DFT results

According to r²SCAN+SOC, a neutral Ge vacancy (V$_{\mathrm{Ge}}$) in CaIr$_2$Ge$_2$ (I4/mmm, No. 139) (25-atom supercell) has an average DOS within approximately ±0.4 eV of the Fermi level of 0.416 states/eV per atom.
At the DFT-PBEsol level, Ru at the Fe position (Ru$_{\mathrm{Fe}}$) in Ti$_2$MnFePt$_2$Al$_2$ (P-4m2, No. 115) (1 of 4 replaced) shows an average DOS within approximately ±0.4 eV of the Fermi level of 0.464 states/eV per atom, a spin polarization around the Fermi energy of 19.48 %, a cell spin magnetic moment of 3.841 Bohr magnetons and a max. atomic spin moment m$_s$ of 1.505 Bohr magnetons.